With HSE06, we obtain for the Si_2O≡Si• dangling bond with added CH$_3$, near the HfO$_2$/Si(001) interface (in the silicon, 0.5 Å away from interface 1 with HfO$_2$, top (001) face) (remark: one site in one model) a net spin magnetic moment in charge state 0 of 0.00 μ_B.
Calculations on the reaction TiCp2* → Ti(Cp)* + (Cp)* on Si-terminated C49-TiSi2(021) (axes a < c < b) with rev-vdW-DF2 (remark: this method missed its lab check; the surface itself rearranges) yield an energy barrier for the surface reaction from the adsorbed initial state of 0.79 eV.
Calculations on Fe_4 on single-layer WS$_2$ (non-reacted adsorption configuration) with rev-vdW-DF2 (remark: the same calculation in r2SCAN+rVV10 missed its lab check; the flat form isn't level) yield a relative energy of the upright or heaped isomer with respect to the flat-lying isomer of -0.75 eV.
With HSE06, we obtain for an N vacancy near the interface of SiO2 on the polar faces of GaN (0.7 Å into the GaN from interface 2, the N face, (000-1), of GaN against SiO2, at a site bonded to 3 Ga + 1 Si) (remark: one site in one model; the defect moves or rebonds away from this site; this method missed its lab check) an isotropic 69Ga hyperfine parameter at the most spin-polarized atom in charge state +2 of 1356.0 MHz.
With optB88-vdW//rev-vdW-DF2, we obtain for iodine transfer from adsorbed SiI$_2$ to the Si-terminated (10$\bar{1}$1) surface of hexagonal MoSi$_2$ to form adsorbed SiI (remark: not checked against measurements; the surface itself rearranges) a reaction energy E$_{rxn}$, non-interacting separate adsorbates of -0.51 eV.
Calculations on DB_In (back bonds to 2 P + 1 O) near the Al$_2$O$_3$/InP interface on the In-terminated (001) face of InP (0.4 Å into the InP from interface 2, the lower cation-terminated (001) face of InP against Al2O3, total charge 0, reaction: In-H + H′2 → In-H′ + HH′) with HISS (remark: one path at one site in one model; not checked against measurements) yield a ΔE$_{IS}$ relative to a lone neutral passivated DB and H$_2$ gas of 0.11 eV and an E(TS) w.r.t. isolated passivated site (q = 0) + gas-phase H$_2$ of 0.89 eV.
Calculations on a silicon-on-hafnium substitution complexed with the oxygen vacancy in ordered Hf$_{0.5}$Zr$_{0.5}$O$_2$ in #7 (O site, CN = 2 Hf + 1 Zr, ⟨d⟩ = 2.11 Å, M = 0 μB (q = +2) and 1 μB (q = +1)) with r2SCAN + one-dimensional multiphonon theory with HSE06 coupling (remark: one charge is never the lowest (negative U); from an extrapolated curve; near or past the s-wave limit, so it only shows fast capture; such values missed their lab check badly, and real capture can be far faster) yield a direct multiphonon electron capture cross-section at 300 K, charge state +2 of 5.3e-13 cm².
With TASK, we obtain for C on O's site with added H near the interface of amorphous Al2O3 on amorphous InGaZnO4 (1.2 Å into the amorphous InGaZnO4 from interface 1) (remark: one site in one model; one charge is only metastable; the glass itself may hold the carrier; the passivant doesn't stay bonded at the defect; includes a wider rearrangement of the stack; an unsure charge correction; its depth differs with its charge; the same calculation in HSE06 missed its lab check) a (+6/+5) charge transition level above the VBM of amorphous InGaZnO$_4$ of -0.24 eV.
Calculations on the pair of an off-centre F in a vacant Ru site and a substitutional S on the Ru site in Ru (ruthenium) in #194 (separated by 2.58 Å, their lattice sites by 2.65 Å, no host atom adjacent to both, 2 Ru around F, 96-site supercell) with PBEsol on rescaled r2SCAN geometries (remark: the same calculation in r2SCAN missed its lab check on indium's pairs in Cu and Ag; may include binding to the vacancy beside F; the interaction reaches far, so further shells and periodic images may matter) yield a pair binding energy (positive when binding is favorable) of 1.353 eV.
With DD-RSH-CAM, we obtain for a bromine-on-arsenic substitution in cubic boron arsenide a zero-phonon transition energy for hole capture by the q = 0 defect of 1.11 eV, a Franck–Condon relaxation energy on hole trapping by the 0 charge state of 0.12 eV, an average phonon energy for hole capture in charge state 0 of 48 meV, a lower bound on the Huang–Rhys factor S for hole capture in charge state 0 of 2.6, a classical barrier for nonradiative hole capture in charge state 0 of 1.96 eV and a vertical emission energy for radiative hole capture by the 0 state of 0.98 eV.
With r2SCAN+rVV10, we obtain for a Ti atom (in C6H18N3Ti; bonded to 3 N, and to Si of the surface) of the adsorbed product of the step Ti(NMe2)4 → Ti(NMe2)3* + NMe2* on bare Si(100) slab with p(2×2) dimer buckling (surface concentration Γ = 0.85 nm⁻²) (remark: the product may have lower forms) a shortest Ti–N bond length of 1.88 Å, a largest bonded Ti–N distance of 2.16 Å, a Ti–Si bond length to the surface of 2.57 Å and a vertical position with respect to the top non-H surface atom prior to adsorption of 1.5 Å.
Calculations on a carbon-on-oxygen substitution complexed with a lanthanum-on-hafnium substitution in monoclinic hafnium oxide in #14 (O site with 4 Hf ligands, mean bond length 2.20 Å, net spin moment 0 μB when the charge is -1 and 1 μB when it is -2, metastable geometry at charge -2) with DD-r2SCAN (remark: a lower electronic state was found; the host also self-traps holes; such values missed their lab check) yield an emission bandwidth at 0 K for hole capture by a center of charge -2 of 0.44 eV.